First-principles data

VZnO₃ [Cmcm] / HSE / magnetic moment per atom 0.20 μB/atom
Fe2Ni3Pd [P4/mmm] / r²SCAN / magnetic moment per atom 1.35 μB/atom
AlTiRu [I4mm], [110]–[001] shear strain: +2.25% / LAK / magnetic moment per atom 0.33 μB/atom
Pd₂Pt₂Co [I4mm], same cell size and shape as CoPt₂Ni₂ / GGA-PBEsol / magnetic moment per atom 0.48 μB/atom
Zn₃MnN [P4/mmm] / PBEsol+SOC / magnetic moment per atom 0.57 μB/atom
MnCaF₆ [R3̄] / r2SCAN+rVV10 (remark: doubtful: it relaxed to a cell whose proportions differ from the given one's by over 8%) / magnetic moment per atom 0.38 μB/atom
Zn₃V₂ [P1̄] / r²SCAN / magnetic moment per atom 0.22 μB/atom
NiCo₂Au₃O₆ [C2/m] / GAM (remark: not the ground state; doubtful: the run may have ended in a false, metastable or unconverged electronic or spin state) / magnetic moment per atom 0.00 μB/atom